{"compound": "amorphous Ga-Zn oxide (Ga:Zn = 1:5)", "system": "Zn atom (bonded to 4 O; 3.78 Å from the defect) at an O vacancy (charge +2; the missing O was bonded to 1 Ga and 3 Zn; nearest metals Zn at 1.8 Å, Zn at 2.1 Å, Zn at 2.3 Å, Ga at 2.5 Å and Zn at 3.2 Å)", "method": "LAK on r2SCAN geometries", "remark": "such values missed their lab check; a learned potential made the glass", "C_Q (e²qQ/h) of ⁶⁷Zn [MHz]": 10.4}
{"compound": "alpha-MoO₃", "space_group": "Pnma", "system": "Ar at an interstitial site (Arᵢ)", "method": "DD-RSH-CAM", "shortest Ar–O bond length, q = +2 [angstrom]": 2.39, "shortest Ar–O bond length, q = 0 [angstrom]": 2.56}
{"compound": "gas-phase dissociative ionization e⁻ + Nb(OMe)3 → Nb(OMe)2⁺ + OCH3 + 2 e⁻", "method": "CCSD(T)//ωB97X-D3(BJ)", "remark": "not checked against measurements", "thermochemical threshold at 0 K [eV]": 11.08}
{"compound": "cubic Y₂O₃", "system": "complex of a N-for-O substitution and a N-for-O substitution (NO–NO), charge -1, spin 1/2, about C2 symmetry, nucleus: Y with 2 N at 2.25 to 2.26 Å and 4 O at 2.30 to 2.35 Å, 2.25 Å from the atom with the most spin", "method": "DD-PBE0 on HSE06 geometries", "remark": "this charge is never the stable one", "net unpaired spin inside the atomic Voronoi polyhedron [electrons]": -0.022}
{"compound": "amorphous In-Zn oxide (In:Zn = 1:5)", "system": "Zn atom (bonded to 4 O; 2.93 Å from the defect) at interstitial H (charge -1; as a hydroxyl; nearest metals Zn at 2.4 Å, Zn at 2.6 Å, Zn at 2.7 Å, Zn at 2.9 Å and Zn at 3.0 Å)", "method": "r2SCAN", "remark": "such values missed their lab check; a learned potential made the glass; it may ionize in a larger cell; metals trap two of the electrons, and in HSE06 such forms are almost never as stable as charge +1", "C_Q (e²qQ/h) of ⁶⁷Zn [MHz]": -26.2, "EFG tensor asymmetry": 0.47}
{"compound": "Ru", "space_group": "P6₃/mmc", "system": "W_Ru + O_i defect complex, periodic simulation cell of 96 sites", "method": "RPBE on rescaled r2SCAN geometries", "remark": "not checked against measurements; the interaction reaches far, so further shells and periodic images may matter", "binding energy E_b in the most energetically favorable arrangement identified (positive values indicate attraction) [eV]": 0.357}
{"compound": "fluorinated monoclinic HfO₂(001) with 7.6 × 10¹⁴ bridging F atoms/cm²", "system": "F atom (in C4F5; bonded to C; one of 4 alike) of reacted hexafluorobutadiene (split into C4F5 (on Hf and O) and F (on Hf)), θ = 0.95 nm⁻²", "method": "PBEsol ΔSCF on r2SCAN+rVV10 geometries", "remark": "not checked against measurements; one of several forms of this termination; the surface is metastable, as it has a lower form; other products may be lower", "ΔBE F 1s vs. gaseous C₄F₆ reference (F bonded to C, r(F–C) 1.31 Å) [eV]": -0.87}
{"compound": "In-Ga-Zn oxide (amorphous, 3:2:1 metal atomic ratio)", "system": "O atom (neighbours In at 2.11 Å (which has 6 O), In at 2.16 Å (6 O), In at 2.21 Å (6 O), Zn at 2.22 Å (5 O)), quenched, defect-free, sample ID 6, 1 eV broadening applied, energy calibrant: measured ZnO peak", "method": "r2SCAN with half a core hole", "remark": "such values missed their lab check; a learned potential made the glass", "O K-edge absorption onset at a cross section of 0.25 Mb [eV]": 531.33, "center of gravity of the O K-edge absorption from 528 to 548 eV [eV]": 538.41, "energy position of peak 1 of 4 in the O K-edge X-ray absorption near-edge structure [eV]": 533.0, "O K-edge NEXAFS peak energy (2nd peak out of 4) [eV]": 536.2, "O K-edge XAS peak energy E_peak (3rd of 4) [eV]": 537.8, "E_peak (O K-edge XAS, peak 4 of 4) [eV]": 540.4}
{"compound": "amorphous InGaZnO4 (cooled at 270 K/ps)", "system": "O atom (neighbours Ga at 1.79 Å (which has 4 O), Zn at 1.95 Å (5 O), Zn at 1.96 Å (4 O)), defect-free, quenched sample 7, 1 eV broadening, energy scale calibrated to ZnO's measured peak", "method": "r2SCAN with a full core hole", "remark": "such values missed their lab check; a learned potential made the glass", "O K-edge absorption onset at a cross section of 0.25 Mb [eV]": 531.98, "center of gravity of the O K-edge absorption from 528 to 548 eV [eV]": 538.40, "energy position of peak 1 of 2 in the O K-edge X-ray absorption near-edge structure [eV]": 536.2, "O K-edge NEXAFS peak energy (2nd peak out of 2) [eV]": 539.0}
{"compound": "(111)-oriented bixbyite In₂O₃ with a clean surface", "system": "ligand transfer O* + SOBr2 → O-SOBr* + Br*, which hands Br to a top In atom (originally bonded to 5 O), lateral cell area of 1.78 nm²", "method": "rev-vdW-DF2//r2SCAN+rVV10", "remark": "not checked against measurements", "initial-state adsorption energy E_ads (negative values indicate binding) [eV]": -0.90, "ΔE_rxn (separated reactants → product) [eV]": -1.24}
{"compound": "fourth intermediate in the aqueous cleavage of the Si-N bond of SiF3-NHSi(OH)3 (a cluster model of silicon nitride) by water (helped by H3PO4)", "system": "3 further explicit waters, etchant at 1 mol/L, associative path; at this point: adduct", "method": "ωB97M-V/SMD//B3LYP-D4", "WBI of the Si–N bond to the leaving group": 0.41, "IAO-derived charge of the silicon center [e]": 1.92, "IAO-derived partial atomic charge on the N being displaced [e]": -0.96}
{"compound": "rhombohedral YOF", "system": "Re-for-Y substitution (ReY)", "method": "r2SCAN with HSE06 band edges", "remark": "such peaks were too low in GaN", "emission maximum assuming radiative hole capture by a center of charge +1 [eV]": 2.03}